First-principles data

## L12 FePt3 [Pm-3m], Rh substituting for Fe, 1 in 8
DFT (r2SCAN) results
remark: not the ground state; doubtful
lattice parameter along the a axis: 3.891 angstrom
avg. dopant–NN distance (12 neighbors): 2.777 angstrom
change in cell volume per atom: 0.046 %